Formula & Space group & Theory & Energy offset between the first and second valence bands [eV] \\
\hline
Ac2 In1 O7 Sb1 & Imma & r2SCAN meta-GGA & 0.20 \\
Bi1 Ca1 I1 O2 & Cmcm & r2SCAN meta-GGA & 0.00 \\
Cu2 Ge1 S4 Sr1 & C2 & r2SCAN meta-GGA & 0.69 \\
Ca3 F8 Hg1 & Pm$\bar{3}$m & r2SCAN meta-GGA & 0.25 \\